First-principles data

Ca2RhIrO6 (C2/m)
functional: DFT-r2SCAN
magnetic moment per atom: 0.00 Bohr magnetons per atom